We ran optB88-vdW on rev-vdW-DF2 geometries on an ordered monolayer of the phosphonic acid C18H39O3P (R-PO(OH)2 → RPO3H* + ½ H2, R = octadecyl) on clean (110) facet of NiAl (areal density 3.46 nm⁻², 2-molecule supercell) (remark: this kind of calculation missed its lab check; such changes were mostly too negative; noisy by about 0.05 eV) and found that its work-function modification Δϕ due to the coating is -1.72 eV.

When a near-interface C dangling bond with three Si neighbours at nitrided SiO<sub>2</sub> on the (0001) and (000-1) faces of 4H-SiC (0.9 Å into the 4H-SiC from interface 2, the C face, (000-1), of 4H-SiC against nitrided SiO2, total charge 0, reaction: C-H + H′2 → C-H′ + HH′) is calculated with r2SCAN (remark: one path at one site in one model; the same calculation in HSE06 missed its lab check), the barrier for the forward reaction is 2.48 eV, the reverse activation energy is 2.48 eV and the reaction energy ΔE<sub>r</sub> (E<sub>FS</sub> − E<sub>IS</sub>) is 0.00 eV.

We ran RPBE on r²SCAN geometries on Pd migration by the interstitial mechanism in NbB2 (space group P6/mmm) (remark: not checked against measurements) and found that its activation energy for migration within the (001) plane is 3.60 eV, its upper bound on the migration barrier for three-dimensional diffusion is 3.64 eV, its solution energy at the highest saddle point, relative to bulk Pd is 10.27 eV, its relative energy of the true interstitial configuration, referenced to the most stable configuration with the atom on a host site is 3.45 eV and its migration barrier for purely interstitial diffusion, without occupying a host lattice site is 0.14 eV.

When an O atom (neighbours Ga at 1.85 Å (which has 4 O), Ga at 1.87 Å (4 O), Zn at 1.92 Å (3 O); 2.66 Å from the defect) at an O vacancy holding one H (charge +1; as H on metal; the missing O was bonded to 2 In, 1 Ga and 1 Zn; nearest metals Zn at 2.0 Å, In at 2.2 Å, In at 2.3 Å, Ga at 2.5 Å and In at 3.3 Å) in amorphous In-Ga-Zn oxide (In:Ga:Zn = 1:2:1) is calculated with HSE06 ΔSCF on r²SCAN geometries (remark: not checked against measurements; a learned potential made the glass; without the cell's charged background, about 0.2 eV higher per unit of positive charge), the E<sub>B</sub>(O 1s) − ⟨E<sub>B</sub>(O 1s, defect-free film)⟩ is 0.37 eV.

We ran ωB97M-V/C-PCM//B3LYP-D4 on SnF<sub>3</sub>–OSn(OH)<sub>3</sub> + H2O (aqueous Sn–O cleavage, SnO<sub>2</sub> cluster model) (+3 explicit H2O, pure H2O, hydrolysis) (remark: this method missed its lab check; the change with temperature is unreliable; the metal has fewer neighbors than in many solids, so may react far more easily than its film; the metal may hold too few waters; ωB97M-V's barriers on metals are below measured ones; forms with a further bridge, which can be much lower, were left out) and found that its log10 of the per-bond transition state theory rate in s⁻¹ at 80 °C in pure H2O is 2.4 and its log10 of the per-bond transition state theory rate in s⁻¹ at 160 °C in pure H2O is 4.3.

We ran rev-vdW-DF2 on r²SCAN+rVV10 geometries on the reaction Ge-Ge + HCl → Ge-Cl + H-Ge of one molecule with one Ge-Ge bond in GeSe in non-crystalline form (scission of a representative 2.47 Å Ge–Ge bond, attacked end attached to 2 Se and 2 Ge, leaving end to 2 Se and 2 Ge at 91°, 102° and 151° relative to the scissile bond) (remark: the same calculation in r2SCAN+rVV10 missed its lab check on reaction energies; a learned potential made the glass) and found that its reaction energy relative to the gas-phase molecule and the pristine glass (negative = exothermic) is 1.29 eV.

We ran optB88-vdW//rev-vdW-DF2 on the reaction Ir(C2H4)2(Cp)* + O* → Ir(cyclo[CCHCHCHCH])(C2H4)2* + OH* on Ir(111) precovered with 5.0 O per nm² (1.61 nm² cell) (remark: the same calculation in rev-vdW-DF2 missed its lab check on clean surfaces' barriers; a lower path, on which other bonds change too, may exist) and found that its activation energy E<sub>a</sub> (reference: reactants adsorbed separately) is 0.62 eV.

When Ca and Sn co-doped wurtzite GaN (4.17% and 4.17% of cation sites, respectively) (stress-free, Ga<sub>44</sub>Ca<sub>2</sub>Sn<sub>2</sub>N<sub>48</sub> SQS supercell, one configuration) is calculated with r²SCAN+rVV10 (remark: not checked against measurements), the static k value perpendicular to the c-axis at fixed strain is 9.87 and the ε<sub>∥</sub>(0) for E ∥ c at fixed strain is 10.99.

We ran r²SCAN+rVV10 on the band of the antisymmetric C-H stretch of CH3 bonded to C (2 modes per cell) at the reacting site after the step O-H* + SiMe3(OEt) → O-SiMe2(OEt)* + CH4 on amorphous SiO2 with 4.1 OH per nm² (1.5 nm² cell) (remark: such values missed their lab check in r2SCAN+rVV10; one small patch, and a learned potential made the glass; the product may have lower forms) and found that its ω<sub>harm</sub> (intensity-weighted mean) is 3110 cm^-1, its Morse-estimated fundamental ν<sub>01</sub> is 2984 cm^-1 and its harmonic band position after H → D exchange is 2304 cm^-1.

When a Ga atom (with a share of the trapped electrons; neighbours O at 1.90, 1.91 and 1.97 Å; nearest metal In at 2.93 Å; 3.04 Å from the defect) at interstitial H (charge -1; as a hydroxyl; nearest metals Ga at 2.4 Å, In at 2.7 Å, Ga at 3.0 Å, Ga at 3.3 Å and Ga at 3.4 Å) in amorphous In-Ga-Zn oxide (In:Ga:Zn = 1:4:1) is calculated with r2SCAN (remark: such values missed their lab check; a learned potential made the glass; metals trap two of the electrons, and in HSE06 such forms are almost never as stable as charge +1; includes a lasting rearrangement of the glass), the ⁷¹Ga quadrupole coupling C_Q (eQV_zz/h) is 15.0 MHz and the η<sub>Q</sub> is 0.54.

When a Zn atom (bonded to 4 O; 3.90 Å from the defect) at interstitial H (charge -1; as H on metal; nearest metals Zn at 1.7 Å, Zn at 1.7 Å, Ga at 2.9 Å, Zn at 3.2 Å and Zn at 3.2 Å) in amorphous Ga-Zn oxide (Ga:Zn = 1:5) is calculated with r2SCAN (remark: not checked against measurements; a learned potential made the glass; usually not the lowest form at this charge; without the cell's charged background, about 0.2 eV higher per unit of positive charge; with the core hole its sign may differ), the initial-state Zn 1s core-level binding energy shift relative to the Zn average in the defect-free film is 0.11 eV and the initial-state chemical shift of the Zn 1s XPS binding energy from the same atom's defect-free value is -0.14 eV.

We ran HSE06 on r²SCAN geometries on a Zn atom (bonded to 4 O at 1.93 to 1.99 Å) in amorphous gallium zinc oxide with an atomic Ga:Zn ratio of 2:1 (non-defective cell, melt-quench realization 8) (remark: such values missed their lab check; a learned potential made the glass; the sign means little, as η is near 1) and found that its zinc-67 quadrupolar coupling C_Q is -11.4 MHz.